compound; symmetry; method; result
monoclinic La₄P₂SeCl; P2/m; r2SCAN+rVV10; "nearest neighbours (La–P) 2.90 Å; nearest neighbours (La–Se) 3.09 Å; nearest neighbours (La–Cl) 3.13 Å"
rhombohedral Hf₃Rh₄Ag; R3̄m; r2SCAN; "nearest neighbours (Hf–Rh) 2.63 Å; nearest neighbours (Rh–Ag) 2.84 Å"
Y2Mn3FeSi4; P-4m2; r2SCAN; "nearest neighbours (Fe–Si) 2.40 Å; nearest neighbours (Mn–Si) 2.40 Å; nearest neighbours (Si–Si) 2.41 Å; nearest neighbours (Y–Si) 3.04 Å"
Rh3IrGa4; P4/mmm; r2SCAN; "nearest neighbours (Rh–Ga) 2.60 Å; nearest neighbours (Ir–Ga) 2.61 Å"
tetragonal La₂YInO; P4/mmm; r2SCAN+rVV10; "nearest neighbours (Y–O) 2.38 Å; nearest neighbours (La–O) 2.54 Å; nearest neighbours (La–In) 3.48 Å"
Ni4GeVO8; I-4m2; r2SCAN+U; "nearest neighbours (Ge–O) 1.78 Å; nearest neighbours (V–O) 1.81 Å; nearest neighbours (Ni–O) 2.05 Å"
Y3PSe2; Immm; r2SCAN; "nearest neighbours (Y–P) 2.75 Å; nearest neighbours (Y–Se) 2.86 Å"
orthorhombic C₃H₈MgN₂O₆; P2₁2₁2₁; r2SCAN+rVV10; "nearest neighbours (N–H) 1.02 Å; nearest neighbours (H–C) 1.10 Å; nearest neighbours (C–O) 1.25 Å; nearest neighbours (Mg–O) 2.03 Å"
trigonal CuCoGaF₆; P3̄1c; r2SCAN+U; "nearest neighbours (Ga–F) 1.90 Å; nearest neighbours (Co–F) 2.05 Å; nearest neighbours (Cu–F) 2.24 Å"
LiTlAl2Br8; P-3; r2SCAN+rVV10; "nearest neighbours (Al–Br) 2.30 Å; nearest neighbours (Li–Br) 2.72 Å; nearest neighbours (Tl–Br) 3.73 Å"
tetragonal YCu₄Al₈Si; I4/mmm; r2SCAN; "nearest neighbours (Cu–Si) 2.25 Å; nearest neighbours (Cu–Al) 2.45 Å; nearest neighbours (Y–Si) 3.07 Å"
SrCaNi10; Pmmm; r2SCAN; "nearest neighbours (Ni–Ni) 2.38 Å; nearest neighbours (Ca–Ni) 2.80 Å; nearest neighbours (Sr–Ni) 2.89 Å"
orthorhombic La₂Pd₃Au; Fmmm; r2SCAN; "nearest neighbours (Pd–Pd) 2.64 Å; nearest neighbours (Pd–Au) 2.68 Å; nearest neighbours (La–Pd) 2.99 Å"
monoclinic CsMgPdCl₆; C2; r2SCAN+rVV10; "nearest neighbours (Pd–Cl) 2.33 Å; nearest neighbours (Mg–Cl) 2.43 Å; nearest neighbours (Cs–Cl) 3.40 Å"
tetragonal Ba₃MnTa₄O₁₅; P4/mbm; r2SCAN+U; "nearest neighbours (Mn–O) 1.88 Å; nearest neighbours (Ta–O) 1.90 Å; nearest neighbours (Ba–O) 2.77 Å"
LiPaBr4; C2/m; r2SCAN+rVV10; "nearest neighbours (Li–Br) 2.71 Å; nearest neighbours (Pa–Br) 2.85 Å"
monoclinic MgFeCl₅; C2/c; r2SCAN+U+rVV10; "nearest neighbours (Fe–Cl) 2.21 Å; nearest neighbours (Mg–Cl) 2.41 Å"
orthorhombic Ba₅Sr; Cmmm; r2SCAN; "nearest neighbours (Ba–Sr) 4.33 Å; nearest neighbours (Ba–Ba) 4.37 Å"
tetragonal Li₂PbHfF₈; I4̄; r2SCAN; "nearest neighbours (Li–F) 1.90 Å; nearest neighbours (Hf–F) 2.07 Å; nearest neighbours (Pb–F) 2.47 Å"
monoclinic La₂AlCrS₆; P2₁/c; r2SCAN; "nearest neighbours (Al–S) 2.39 Å; nearest neighbours (Cr–S) 2.41 Å; nearest neighbours (La–S) 2.87 Å"
tetragonal MgScON; P4/mmm; r2SCAN; "nearest neighbours (Mg–N) 2.18 Å; nearest neighbours (Sc–O) 2.18 Å"
monoclinic C₇H₆ClFO₃S; P2₁/c; r2SCAN+rVV10; "nearest neighbours (C–H) 1.08 Å; nearest neighbours (C–F) 1.35 Å; nearest neighbours (C–C) 1.38 Å; nearest neighbours (C–O) 1.39 Å; nearest neighbours (O–S) 1.43 Å; nearest neighbours (C–Cl) 1.72 Å"
rhombohedral CaEuNCl; R3m; r2SCAN; "nearest neighbours (Ca–N) 2.48 Å; nearest neighbours (Eu–N) 2.50 Å; nearest neighbours (Ca–Cl) 2.91 Å"
monoclinic Cu₃GaF₈; C2; r2SCAN; "nearest neighbours (Ga–F) 1.85 Å; nearest neighbours (Cu–F) 1.93 Å"
C10H18P2Sn; C2/c; r2SCAN+rVV10; "nearest neighbours (C–H) 1.09 Å; nearest neighbours (C–C) 1.51 Å; nearest neighbours (C–P) 1.80 Å; nearest neighbours (Sn–C) 2.43 Å"
monoclinic Cs₄Ge(P₂S₆)₂; C2/c; r2SCAN+rVV10; "nearest neighbours (P–S) 1.96 Å; nearest neighbours (Ge–S) 2.22 Å; nearest neighbours (Cs–S) 3.40 Å"
hexagonal BaAgSb; P6₃/mmc; r2SCAN+rVV10; "nearest neighbours (Ag–Sb) 2.80 Å; nearest neighbours (Ba–Ag) 3.62 Å"
orthorhombic Cr₂CoNi; Pmmm; r2SCAN; "nearest neighbours (Cr–Cr) 2.47 Å; nearest neighbours (Co–Co) 2.50 Å; nearest neighbours (Ni–Ni) 2.50 Å"
rhombohedral LiSr₃RhO₆; R3̄c; r2SCAN; "nearest neighbours (Rh–O) 1.97 Å; nearest neighbours (Li–O) 2.25 Å; nearest neighbours (Sr–O) 2.48 Å"
monoclinic Y₂Sc₃Cu₂; C2/m; r2SCAN; "nearest neighbours (Sc–Cu) 2.71 Å; nearest neighbours (Y–Cu) 2.94 Å"
hexagonal Sc₃InC₂; P6₃/mmc; r2SCAN; "nearest neighbours (Sc–C) 2.20 Å; nearest neighbours (In–In) 3.36 Å"
ZrNi15Si4; P4/mmm; r2SCAN; "nearest neighbours (Ni–Si) 2.43 Å; nearest neighbours (Ni–Ni) 2.44 Å; nearest neighbours (Zr–Ni) 2.50 Å"